Crystal  Space group  Case  Method  Remark  Result
Al₃Nb  No. 139  D022, uniaxial [001] tension under a fixed hydrostatic pressure of 4 GPa, all other stress components relaxed, stress and strain taken as increments from the hydrostatic state  DFT (r2SCAN)  past the first instability in r2SCAN  lowest phonon frequency (over a small supercell's wavevectors without the translations, negative if imaginary, at 17.5% tensile strain) -0.86 THz; lowest phonon frequency (over a small supercell's wavevectors without the translations, negative if imaginary, at 20% tensile strain) -2.34 THz; lowest phonon frequency (over a small supercell's wavevectors without the translations, negative if imaginary, at 22.5% tensile strain) -3.25 THz
AlSb  No. 216  under [110] uniaxial tensile stress  DFT (r2SCAN)  -  lowest phonon frequency (over a small supercell's wavevectors without the translations, negative if imaginary, at 20% tensile strain) 1.65 THz
MgF2  P42/mnm  rutile-type structure, in tension along [001], other stresses relaxed  DFT (r2SCAN)  -  lowest phonon frequency (over a small supercell's wavevectors without the translations, negative if imaginary, at 15% tensile strain) 2.78 THz; lowest phonon frequency (over a small supercell's wavevectors without the translations, negative if imaginary, at 17.5% tensile strain) 1.99 THz
SrF₂  No. 225  CaF2-type, under uniaxial tensile stress along [110]  DFT (r2SCAN)  -  lowest phonon frequency (over a small supercell's wavevectors without the translations, negative if imaginary, at 12.5% tensile strain) 1.44 THz
Ru  Fm-3m  in shear on (111) along [11-2], other stresses relaxed  DFT (r2SCAN)  past the first instability in r2SCAN  lowest phonon frequency (over a small supercell's wavevectors without the translations, negative if imaginary, at 10.5% shear strain) -1.32 THz; lowest phonon frequency (over a small supercell's wavevectors without the translations, negative if imaginary, at 14% shear strain) -3.12 THz; lowest phonon frequency (over a small supercell's wavevectors without the translations, negative if imaginary, at 21% shear strain) -5.24 THz
ScN  No. 225  under [100] uniaxial tensile stress  DFT (r2SCAN)  -  lowest phonon frequency (over a small supercell's wavevectors without the translations, negative if imaginary, at 2.5% tensile strain) 4.82 THz
RuSi  Pm-3m  in biaxial tension in (100), equal strains in the plane, free along its normal  DFT (r2SCAN)  past the first instability in r2SCAN  lowest phonon frequency (over a small supercell's wavevectors without the translations, negative if imaginary, at 8% biaxial strain) -1.55 THz; lowest phonon frequency (over a small supercell's wavevectors without the translations, negative if imaginary, at 12% biaxial strain) -3.40 THz
AlV₂C  No. 194  MAX phase, shear on the (0001) plane in the [11̄00] direction, all other stress components relaxed  DFT (r2SCAN)  -  lowest phonon frequency (over a small supercell's wavevectors without the translations, negative if imaginary, at 12.2% shear strain) -0.18 THz
ScAl₃  No. 221  L12 phase, under P = 8 GPa, tensile loading along [100], remaining stress components relaxed, stress and strain referred to the hydrostatically compressed state  DFT (r2SCAN)  past the first instability in r2SCAN  lowest phonon frequency (over a small supercell's wavevectors without the translations, negative if imaginary, at 17.5% tensile strain) -2.50 THz; lowest phonon frequency (over a small supercell's wavevectors without the translations, negative if imaginary, at 20% tensile strain) -3.72 THz; lowest phonon frequency (over a small supercell's wavevectors without the translations, negative if imaginary, at 22.5% tensile strain) -4.44 THz; lowest phonon frequency (over a small supercell's wavevectors without the translations, negative if imaginary, at 25% tensile strain) -5.03 THz
ZrN  No. 225  [100] tensile test under a steady hydrostatic tensile preload of 2 GPa, otherwise free to deform, stress and strain zeroed after preloading  DFT (r2SCAN)  -  lowest phonon frequency (over a small supercell's wavevectors without the translations, negative if imaginary, at 5% tensile strain) 2.86 THz; lowest phonon frequency (over a small supercell's wavevectors without the translations, negative if imaginary, at 7.5% tensile strain) 2.03 THz
TiSi₂  No. 63  C49 phase (a < c < b setting), uniaxial tensile stress along [010], all other stress components relaxed  DFT (r2SCAN)  -  lowest phonon frequency (over a small supercell's wavevectors without the translations, negative if imaginary, at 22.5% tensile strain) 2.47 THz
ZrSi₂  No. 63  C49-type, c < a < b, uniaxial tensile stress along [001], other stress components zero  DFT (r2SCAN)  past the first instability in r2SCAN  lowest phonon frequency (over a small supercell's wavevectors without the translations, negative if imaginary, at 10% tensile strain) -2.01 THz; lowest phonon frequency (over a small supercell's wavevectors without the translations, negative if imaginary, at 15% tensile strain) -4.66 THz; lowest phonon frequency (over a small supercell's wavevectors without the translations, negative if imaginary, at 22.5% tensile strain) -7.06 THz
HfSi₂  No. 63  C49-type, c < a < b, uniaxial tensile stress along [100], other stress components zero  DFT (r2SCAN)  past the first instability in r2SCAN  lowest phonon frequency (over a small supercell's wavevectors without the translations, negative if imaginary, at 12.5% tensile strain) -2.86 THz; lowest phonon frequency (over a small supercell's wavevectors without the translations, negative if imaginary, at 20% tensile strain) -5.96 THz